Calculated properties

hexagonal GaN, gallium-site vacancy (V_Ga), charge -1, spin 1, about Cs symmetry, nucleus: N with 3 Ga at 1.86 to 1.87 Å, 3.48 Å from the atom with the most spin, mean of 2 alike by HSE => ¹⁴N isotropic hyperfine coupling constant 3.81 MHz, dipolar hyperfine coupling T of ¹⁴N (A∥ = A_iso + 2T) 1.59 MHz, ¹⁴N nuclear quadrupole coupling constant -1.88 MHz, nuclear quadrupole coupling asymmetry η 0.05, Voronoi atomic spin population ρ 0.064 electrons, spin-up minus spin-down s occupation in the atom's PAW sphere 0.004 electrons
wurtzite AlN, carbon replacing nitrogen neighboring a nitrogen-site vacancy (C_N–V_N), charge +3, spin 1/2, about Cs symmetry, nucleus: N with 4 Al at 1.88 to 1.92 Å, 3.08 Å from the atom with the most spin, mean of 2 alike by DD-PBE0 on HSE06 geometries => ¹⁴N isotropic hyperfine coupling constant 6.11 MHz, dipolar hyperfine coupling T of ¹⁴N (A∥ = A_iso + 2T) 3.53 MHz, ¹⁴N nuclear quadrupole coupling constant 0.47 MHz, Voronoi atomic spin population ρ 0.064 electrons
beta-Si3N4 in P63/m, vacancy of N next to interstitial H, charge -3, spin 1/2, on the N site with 3 Si at a mean 1.74 Å, about Cs symmetry, nucleus: N with 3 Si at 1.71 to 1.83 Å, 3.63 Å from the atom with the most spin, mean of 2 alike by PBEsol on HSE06 geometries => ¹⁴N isotropic hyperfine coupling constant 33.5 MHz, dipolar hyperfine coupling T of ¹⁴N (A∥ = A_iso + 2T) 1.25 MHz, ¹⁴N nuclear quadrupole coupling constant -2.14 MHz, Voronoi atomic spin population ρ 0.044 electrons
Si2N2O in Cmc2_1, no. 36, zinc replacing silicon (Zn_Si), charge +1, spin 3/2, about C1 symmetry, nucleus: N with 2 Si at 1.74 to 1.75 Å and 1 Zn at 1.92 Å, 3.02 Å from the atom with the most spin by HSE (remark: not fully relaxed) => ¹⁴N isotropic hyperfine coupling constant 8.64 MHz, dipolar hyperfine coupling T of ¹⁴N (A∥ = A_iso + 2T) 12.4 MHz, ¹⁴N nuclear quadrupole coupling constant 4.84 MHz, nuclear quadrupole coupling asymmetry η 0.36, Voronoi atomic spin population ρ 0.796 electrons, spin-up minus spin-down s occupation in the atom's PAW sphere 0.019 electrons